According to rev-vdW-DF2, In$_2$S$_2$Se [R$\bar{3}$m] has a theoretical E$_g$ of 0.16 eV. At the PBEsol level, GaAlN2 [Cm] (-0.75% biaxial strain in the (100) plane) shows a CBM effective mass of 0.25 m_e. At the PET-OMAD-S (machine-learned potential) level, Au12InSn2 [I4/m] shows a formation energy from the elements of -0.07 eV/atom. At the LDA level, intermetallic Mg$_2$NiLi [Fm$\bar{3}$m] shows a cell volume per atom of 14.8 Å^3/atom. At the r2SCAN level, Zr$_2$TiS$_3$Se$_3$ [R3] shows a CBM effective mass of 0.65 m_e. According to HSE06, AgGaSO [P1] (P1 ordering, 55% unlike pairs) (remark: doubtful: a label or description may not fit the structure that was computed) has an energy at which optical absorption first reaches 10 per micrometre of 3.688 eV, a reflectance (589 nm) of 17.10 %, an optical constant n at 589 nm of 2.410, an Im(ñ) at 589 nm of 0.001, an optical constant n at 193 nm of 2.383 and an Im(ñ) at 193 nm of 1.135. At the PET-MAD-S 1.6 (machine-learned potential) level, chalcopyrite ZnSiAs$_2$ (under uniaxial strain of +1.2% in the [001] direction) shows a cell volume per atom of 21.6 Å^3/atom. When unstrained Ga0.5In0.5As (alloy, F-43m) is measured, the band gap is 0.75 eV. At the HSE06 level, InGaAs$_2$ (indium gallium arsenide) [P3m1] (+1.6% (10$\bar{1}$0) biaxial strain) shows a theoretical lowest direct bandgap of 0.249 eV.